Calculated properties

titanium trialuminide (space group I4/mmm, #139), La atom occupying a Ti lattice site (La_Ti), chemical potentials bounded by the elemental phases or spontaneous vacancy formation, competing compounds not considered by optB86b-vdW on r2SCAN geometries (remark: not checked against measurements) => defect formation energy of dissolved La, Ti-rich chemical potentials, bulk La reference 2.44 eV, defect formation energy of dissolved La, Al-rich chemical potentials, bulk La reference 0.83 eV
rutile titanium(IV) oxide, pair made of a vacancy on the O sublattice and an Al atom occupying a Ti lattice site (V_O–Al_Ti), charge +2, spin 1/2, about C1 symmetry, nucleus: Al with 5 O at 1.77 to 1.92 Å, part of the defect, 1.92 Å from the atom with the most spin by r2SCAN on HSE06 geometries => ²⁷Al C_Q 6.74 MHz, Voronoi spin population of the atom -0.009 electrons
IGZO (space group R3m, #160), V_O, orientationally averaged, ordered configuration, Zn1In3-coordinated O site, defect charge +2, scattering by free carriers not included by r2SCAN + T-matrix and Boltzmann transport (remark: this method missed its lab check on dopants that give free carriers; the defect's scattering is probably a little low; the real, disordered material conducts heat much less well; a lower structure may have been missed; this charge state may not be the stable one) => lattice thermal conductivity (LTC) with 1 × 10^17 defects/cm^3 at room temperature 24.8 W/m·K, κ_ph (T = 300 K, n_def = 1 × 10¹⁸ cm⁻³) 24.7 W/m·K, phononic thermal conductivity at room temperature with 1 × 10¹⁹ defects per cubic centimetre 24.0 W/m·K, k_ph (300 K, defect conc. 1e20 cm⁻³) 20.0 W/m·K, lattice part of the thermal conductivity at room temperature with 1 × 10²¹ defects per cm³ 11.4 W/m·K
bare Cu(111), p-toluidine adsorbed, 0.88 nm² cell by transition-state theory on r2SCAN+rVV10 => Arrhenius parameter E_a of molecular desorption at 250 °C 1.22 eV, log10 A (s⁻¹), molecular desorption, 250 °C 17.8, log10 of the molecular desorption rate constant in s⁻¹ at 150 °C 3.2, log10 of the molecular desorption rate constant in s⁻¹ at 250 °C 6.0, log10 of the molecular desorption rate constant in s⁻¹ at 350 °C 7.9, log10 of the molecular desorption rate constant in s⁻¹ at 450 °C 9.3